Crystal, System, Functional, Closest bonding distance of adsorbate Si to surface Pt [Å], Closest bonding distance of adsorbate H to surface Pt [Å]
"Si2H6/Pt(111), clean surface", "coverage 0.94 per nm², reacted: split into 2 × SiH (on Pt) and 4 × H (on Pt), 4 Si-H and 1 Si-Si bonds opened", r2SCAN+rVV10, 2.25, 1.73